Computed values

With DFT (r2SCAN), we obtain for Ba4La3Ge13 (#63) an energy of formation of -0.66 eV per atom.
With DFT (r2SCAN), we obtain for the (201) BaB2C2 surface (#127) a surface energy of 0.89 J/m².
With band alignment (HSE06, as a correction to r²SCAN), we obtain for the (100) Ca2LaGa3HfSi2O14 surface (#5) (against: SiC) a barrier for electrons from cubic SiC by HSE06 of 1.90 eV, a barrier for holes from cubic SiC by HSE06 of 1.74 eV and a limiting barrier from cubic SiC by HSE06 at the most stable face of 1.74 eV.
With hybrid DFT (HSE06), we obtain for Cs2NaAl2AsSe3 (Pnma) a theoretical least direct gap of 2.76 eV and a theoretical band gap with spin-orbit coupling of 2.76 eV.